1. CdBe4Te5 [I-4m2], (100) surface: r2SCAN+rVV10 surface formation energy 0.49 J/m2
2. Mg5SeS4 [I4/mmm]: hybrid DFT (HSE06) computed minimum direct band gap 3.68 eV
3. Sc2Zr2Co2In5 [P2/m], (10-2) surface: DFT (r2SCAN) surface formation energy 1.26 J/m2
4. ZnIn2GeN4 [I-42m]: Boltzmann equation in r2SCAN fractional contribution of intermode tunnelling to κph at T = 300 K from the phonon Boltzmann equation in r2SCAN 0.37 %, highest-to-lowest directional ratio of lattice thermal conductivity κl at 300 K obtained by solving the BTE with r2SCAN force constants 1.00, κ_lat along the lowest-conductivity axis (T = 300 K, r²SCAN) 38.9 W m-1 K-1, average phonon broadening relative to mode frequency at 300 K from the BTE with the r2SCAN functional 0.76 %, directionally averaged lattice thermal conductivity κL at 300 K from the r2SCAN phonon BTE 38.95 W m-1 K-1